| formula | symmetry | case | theory | magnetic moment [μB per atom] |
|---|---|---|---|---|
| NbCo3Si2 | P4/mmm | on the lattice of NbCo3Ge2 | MS2 | 0.29 |